Calculated properties

formula  case  functional  result
gaseous SbFCl2⁻  doublet, anion of: dichlorofluoroantimony  ωB97X-D3(BJ)  zero-point energy 0.086 eV
gaseous AlCl(OH)  name: chloro(hydroxo)aluminium  ωB97X-D3(BJ)  zero-point energy 0.400 eV
gaseous Al(CH2tBu)Cl2⁻  doublet, anion of: dichloro(neopentyl)aluminium  ωB97X-D3(BJ)  zero-point energy 4.135 eV
gaseous Ir(CO)(PH3)⁻  singlet, anion of: carbonyl(phosphine)iridium  ωB97X-D3(BJ)  zero-point energy 0.948 eV; ω_min (harmonic) 78 1/cm; highest harmonic vibrational frequency 2375 1/cm
gaseous WF5(NCO)⁻  doublet, anion of: pentafluoro(isocyanato)tungsten  ωB97X-D3(BJ)  zero-point energy 0.644 eV
gaseous In(O2CH)⁻  doublet, anion of: (formato)indium  ωB97X-D3(BJ)  zero-point energy 0.602 eV; ω_min (harmonic) 80 1/cm; highest harmonic vibrational frequency 2885 1/cm
gaseous TiEt⁺  triplet, rearranged, cation of: ethyltitanium  ωB97X-D3(BJ)  zero-point energy 1.715 eV; ω_min (harmonic) 200 1/cm; highest harmonic vibrational frequency 3188 1/cm
gaseous Nb(NMe2)⁻  quartet, anion of: (dimethylamido)niobium  ωB97X-D3(BJ)  zero-point energy 2.193 eV